Computed values

r²SCAN run on In4GaP4Sb(010) surface (#44), 8.4 Å thick film finished: surface energy γ = 0.61 J m-2
PBEsol+U run on MgZn2N2(10-11) surface (#164), 12.8 Å thick film (remark: doubtful: it includes the strain energy of another functional's geometry) finished: surface energy γ = 1.50 J m-2
HSE run on Rh3PtAl4(110) surface (#123), 4.1 Å thick film (remark: doubtful: it includes the strain energy of another functional's geometry) finished: surface energy γ = 1.98 J m-2
PET-MAD-S 1.6 (machine-learned potential) run on Zn3SSe2(100) surface (#119), 3.9 Å thick film finished: surface energy γ = 0.39 J m-2
HSE run on Ca4Ga2N (I41/amd), (110) surface, 8.4 Å film (remark: doubtful: it includes the strain energy of another functional's geometry) finished: surface energy γ = 0.87 J m-2
HSE run on YPtSn(10-10) surface (#189), 19.3 Å thick film (remark: doubtful: it includes the strain energy of another functional's geometry) finished: surface energy γ = 1.40 J m-2
GGA-PBEsol run on CaRu2Ga3(110) surface (#63), 18.1 Å thick film finished: surface energy γ = 1.50 J m-2
DFT-LDA run on TiMo4(0001) surface (#166), 4.5 Å thick film (remark: doubtful: it includes the strain energy of another functional's geometry) finished: surface energy γ = 3.36 J m-2
r²SCAN run on ordered MgIn0.8Al0.2(110) surface (#123), 9.0 Å thick film finished: surface energy γ = 0.67 J m-2
GGA-PBEsol run on Rb2K2CdP2(11-20) surface (#166), 5.8 Å thick film finished: surface energy γ = 0.21 J m-2
GGA-PBEsol run on VAl12 (Im-3), (001) surface, 3.8 Å film finished: surface energy γ = 1.31 J m-2
HSE run on Sr2CuO2ClI(100) surface (#107), 7.9 Å thick film (remark: doubtful: it includes the strain energy of another functional's geometry) finished: surface energy γ = 0.65 J m-2
optPBE-vdW run on SrAuAs(11-20) surface (#187), 6.7 Å thick film (remark: doubtful: it includes the strain energy of another functional's geometry) finished: surface energy γ = 0.84 J m-2
r2SCAN+rVV10 run on V3CrMn (Cmcm), (001) surface, 6.1 Å film finished: surface energy γ = 3.58 J m-2
vdW-DF3-opt2 run on AuTlS2(100) surface (#127), 14.8 Å thick film finished: surface energy γ = 0.29 J m-2
vdW-DF3-opt2 run on trirutile zinc tantalate(100) surface, 4.7 Å thick film (remark: doubtful: it includes the strain energy of another functional's geometry) finished: surface energy γ = 1.14 J m-2
r2SCAN+SOC run on TiTa2NbC4(110) surface (#123), 8.8 Å thick film (remark: doubtful: it includes the strain energy of another functional's geometry) finished: surface energy γ = 1.59 J m-2
r2SCAN+D3(BJ) run on MoRh2 (Pnma), (100) surface, 4.7 Å film finished: surface energy γ = 3.12 J m-2
DFT-LDA run on ordered Mg0.5Hg0.5Se(010) surface (#8), 6.4 Å thick film (remark: doubtful: it includes the strain energy of another functional's geometry) finished: surface energy γ = 0.50 J m-2
GGA-PBEsol run on Sr6Pt2Au (P-31m), (10-11) surface, 9.5 Å film finished: surface energy γ = 0.54 J m-2
GGA-PBEsol run on In3Ga4Ge2(10-10) surface (#189), 12.5 Å thick film finished: surface energy γ = 0.58 J m-2
HISS run on Y6Au5Sn(010) surface (#65), 22.8 Å thick film (remark: doubtful: it includes the strain energy of another functional's geometry) finished: surface energy γ = 1.06 J m-2
HISS run on Au2InSn (R3m), (11-20) surface, 4.0 Å film (remark: doubtful: it includes the strain energy of another functional's geometry) finished: surface energy γ = 0.60 J m-2
HSE run on Ag8Cu(0001) surface (#148), 13.8 Å thick film (remark: doubtful: it includes the strain energy of another functional's geometry) finished: surface energy γ = 0.79 J m-2
PET-MAD-S 1.6 (machine-learned potential) run on Ta5NbW6 (Immm), (001) surface, 20.4 Å film finished: surface energy γ = 3.03 J m-2
HSE run on Ti5O2(001) surface (#15), 5.4 Å thick film (remark: doubtful: it includes the strain energy of another functional's geometry) finished: surface energy γ = 2.12 J m-2
BEEF-vdW run on TaCo2B4(100) surface (#71), 7.6 Å thick film (remark: doubtful: it includes the strain energy of another functional's geometry) finished: surface energy γ = 3.35 J m-2
GGA-PBEsol run on MgCdZnSe3(010) surface (#44), 4.2 Å thick film finished: surface energy γ = 0.35 J m-2
PET-OMat-S (machine-learned potential) run on ScNbCo2Sb2(110) surface (#31), 11.3 Å thick film finished: surface energy γ = 1.70 J m-2
PET-MAD-S 1.6 (machine-learned potential) run on Sc3InGaN5(010) surface (#44), 4.5 Å thick film finished: surface energy γ = 1.13 J m-2
r²SCAN run on Li2SrGeS4(100) surface (#121), 9.8 Å thick film (remark: doubtful: it includes the strain energy of another functional's geometry) finished: surface energy γ = 0.50 J m-2
PET-MAD-S 1.6 (machine-learned potential) run on kotulskite (PdTe) (P63/mmc), (10-10) surface, 14.4 Å film finished: surface energy γ = 0.42 J m-2